First-principles data

In4NaI5 (space group R-3m, #166); LAK; mh* (harmonic average over directions): 0.370 m₀